Calculated properties

PET-OMat-S (machine-learned potential) gives YScZr$_{6}$Cu$_{4}$ (I4mm, #107) a transverse speed of sound in a polycrystal of 2.373 km/s and an elastic Debye temperature of 291.6 K.